Computed values

Q: What does r²SCAN+rVV10 give for monoclinic iron(III) arsenate(001) surface [P21/c, #14] (11.0 Å thick film) (remark: not the ground state)?
A: The net magnetic moment μ is 0.7 μB/atom.

Task: estimate the rev-vdW-DF2 result for FeMoO4Cl [P4/nmm, #129] (remark: not the ground state).
Answer: net magnetic moment μ 0.7 μB/atom

Q: What does r²SCAN give for ZrNbMn4 [P-3m1, #164] (remark: doubtful)?
A: The net magnetic moment μ is 0.7 μB/atom.

Q: What does r²SCAN give for Ti2Pt2Co3Cu [Pm]?
A: The net magnetic moment μ is 0.5 μB/atom.

Task: estimate the optB88-vdW result for the (001) surface of MgFe4Sn6 [I-42m] (9.5 Å film).
Answer: net magnetic moment μ 0.8 μB/atom

Task: estimate the GGA-PBEsol result for TaCo4Al3(100) surface [I4/mmm, #139] (10.2 Å thick film).
Answer: net magnetic moment μ 0.0 μB/atom

Task: estimate the HSE result for Nb2CoNi3(10-10) surface [P63/mmc, #194] (4.1 Å thick film).
Answer: net magnetic moment μ 0.6 μB/atom

Q: What does r²SCAN give for HfCoPt2(100) surface [I4/mmm, #139] (5.8 Å thick film)?
A: The net magnetic moment μ is 0.4 μB/atom.